{"compound": "YHf4Co5", "space_group": "P4/mmm", "system": "(110) surface, 8.9 Å film", "method": "MACE-MPA-0 (machine-learned potential)", "γ_surf [J/m²]": 1.48}
{"compound": "NbPd₂Al₃(101) surface", "space_group": "P4/mmm, tetragonal", "system": "film thickness 14.1 Å", "method": "r²SCAN+SOC", "remark": "doubtful: it includes the strain energy of another functional's geometry", "γ_surf [J/m²]": 1.89}
{"compound": "SrNbIr(100) surface", "space_group": "P4/nmm, tetragonal", "system": "film thickness 4.5 Å", "method": "r²SCAN+D3(BJ)", "γ_surf [J/m²]": 1.45}
{"compound": "Fe₅AlSi₄(110) surface", "space_group": "P4/mmm, tetragonal", "system": "film thickness 7.8 Å", "method": "r²SCAN", "remark": "doubtful: it includes the strain energy of another functional's geometry", "γ_surf [J/m²]": 2.29}
{"compound": "elemental chromium (Cr)", "space_group": "Im-3m, cubic", "system": "(311) slab, film thickness 6.4 Å", "method": "MACE-MPA-0 (machine-learned potential)", "γ_surf [J/m²]": 3.70, "experiment": "Cr (Im-3m): mean surface energy 2.3 J/m² (solid at melting point)"}
{"compound": "NiAu(001) surface", "space_group": "P4/nmm, tetragonal", "system": "film thickness 20.8 Å", "method": "HSE06", "remark": "doubtful: it includes the strain energy of another functional's geometry", "γ_surf [J/m²]": 0.85}
{"compound": "Zr6C2N", "space_group": "P42/mnm", "system": "(110) surface, 7.7 Å film", "method": "r²SCAN", "γ_surf [J/m²]": 2.16}
{"compound": "PbCuF₄(010) surface", "space_group": "C2/m, monoclinic", "system": "film thickness 11.5 Å", "method": "PBEsol", "remark": "doubtful: the cells may differ in a second way, such as a distortion that only some of them made, so their differences needn't come from the stated change", "γ_surf [J/m²]": 0.31}
{"compound": "MoSi2-type Au2Al", "space_group": "I4/mmm", "system": "(101) surface, 9.3 Å film", "method": "vdW-DF", "remark": "doubtful: it includes the strain energy of another functional's geometry", "γ_surf [J/m²]": 0.97}
{"compound": "Hf2CoSn", "space_group": "P21/m", "system": "(010) surface, 5.4 Å film", "method": "HSE06", "remark": "doubtful: it includes the strain energy of another functional's geometry", "γ_surf [J/m²]": 1.78}
{"compound": "Nb3WMo2", "space_group": "Cm", "system": "(010) surface, 4.8 Å film", "method": "PBEsol", "γ_surf [J/m²]": 3.30}
{"compound": "V5Ga3", "space_group": "I-4m2", "system": "(100) surface, 7.3 Å film", "method": "r²SCAN", "γ_surf [J/m²]": 2.35}
{"compound": "Ti2CoZn", "space_group": "P4/mmm", "system": "(110) surface, 10.6 Å film", "method": "r²SCAN+rVV10", "γ_surf [J/m²]": 1.80}
{"compound": "HfTaMn₂(110) surface", "space_group": "P4/mmm, tetragonal", "system": "film thickness 6.5 Å", "method": "r²SCAN", "remark": "doubtful: it includes the strain energy of another functional's geometry", "γ_surf [J/m²]": 2.30}
{"compound": "Ta₂CN(110) surface", "space_group": "Cmc2₁, orthorhombic", "system": "film thickness 12.4 Å", "method": "HSE03", "remark": "doubtful: it includes the strain energy of another functional's geometry", "γ_surf [J/m²]": 2.90}
{"compound": "Au2SnBi", "space_group": "P-6m2", "system": "(11-20) surface, 4.5 Å film", "method": "PBEsol", "γ_surf [J/m²]": 0.59}
{"compound": "IrRh₂CoAl₄(11-20) surface", "space_group": "R-3m, rhombohedral", "system": "film thickness 10.4 Å", "method": "LDA", "remark": "doubtful: it includes the strain energy of another functional's geometry", "γ_surf [J/m²]": 2.43}
{"compound": "RhCo₃Pt(11-20) surface", "space_group": "R3m, rhombohedral", "system": "film thickness 3.9 Å", "method": "r²SCAN", "γ_surf [J/m²]": 2.25}
{"compound": "Zr₃In₂Al(110) surface", "space_group": "P4/mmm, tetragonal", "system": "film thickness 4.4 Å", "method": "BEEF-vdW", "remark": "doubtful: it includes the strain energy of another functional's geometry", "γ_surf [J/m²]": 1.41}
{"compound": "RuRh3", "space_group": "I4/mmm", "system": "(100) surface, 3.8 Å film", "method": "PBEsol", "γ_surf [J/m²]": 2.95}
{"compound": "BaZn₂Si₂(100) surface", "space_group": "I4/mmm, tetragonal", "system": "film thickness 4.4 Å", "method": "PET-OMAD-S (machine-learned potential)", "γ_surf [J/m²]": 0.80}
{"compound": "Ni₄ZnAl₃(110) surface", "space_group": "P4/mmm, tetragonal", "system": "film thickness 10.1 Å", "method": "r²SCAN", "γ_surf [J/m²]": 1.78}
{"compound": "CaAl₄(100) surface", "space_group": "I4/mmm, tetragonal", "system": "film thickness 8.6 Å", "method": "HSE06", "remark": "doubtful: it includes the strain energy of another functional's geometry", "γ_surf [J/m²]": 0.86}
{"compound": "AgTlI2", "space_group": "I4/mcm", "system": "(100) surface, 8.2 Å film", "method": "MACE-MPA-0 (machine-learned potential)", "γ_surf [J/m²]": 0.04}
{"compound": "BaZn₂AsSb(100) surface", "space_group": "P4/nmm, tetragonal", "system": "film thickness 4.8 Å", "method": "r²SCAN", "γ_surf [J/m²]": 0.49}
{"compound": "MgAgCu₂(100) surface", "space_group": "I4/mmm, tetragonal", "system": "film thickness 7.7 Å", "method": "r²SCAN+SOC", "γ_surf [J/m²]": 1.16}
{"compound": "Mg₃Sc₄Rh(110) surface", "space_group": "P4/mmm, tetragonal", "system": "film thickness 11.5 Å", "method": "PBEsol", "γ_surf [J/m²]": 1.18}
{"compound": "sodium nickel dioxide (NaNiO₂)", "space_group": "Pmmn, orthorhombic", "system": "(100) slab, film thickness 11.2 Å", "method": "r²SCAN+rVV10", "remark": "doubtful: the cells may be in different spin or electronic states, so their differences needn't come from the stated change", "γ_surf [J/m²]": 2.00}
{"compound": "MgLu₂Ge₂(100) surface", "space_group": "P4/mbm, tetragonal", "system": "film thickness 7.1 Å", "method": "optB88-vdW", "remark": "doubtful: it includes the strain energy of another functional's geometry", "γ_surf [J/m²]": 1.45}
{"compound": "NiGe4", "space_group": "P4/nbm", "system": "(101) surface, 7.6 Å film", "method": "N12", "remark": "doubtful: it includes the strain energy of another functional's geometry", "γ_surf [J/m²]": 0.71}
{"compound": "BaSr₂O₃(100) surface", "space_group": "Immm, orthorhombic", "system": "film thickness 5.5 Å", "method": "r²SCAN", "γ_surf [J/m²]": 1.30}
{"compound": "ordered In₀.₄Ga₀.₆P(100) surface", "space_group": "I-4m2, tetragonal", "system": "film thickness 5.9 Å", "method": "vdW-DF3-opt2", "remark": "doubtful: it includes the strain energy of another functional's geometry", "γ_surf [J/m²]": 0.89}